Computed values

LaIn2BiTe2S2 (P2/m, monoclinic) | r²SCAN (remark: doubtful: the cell and its end members may not have kept one structure) | mixing enthalpy with respect to P2/m LaIn2BiTe4 and P2/m LaIn2BiS4 23.88 meV per atom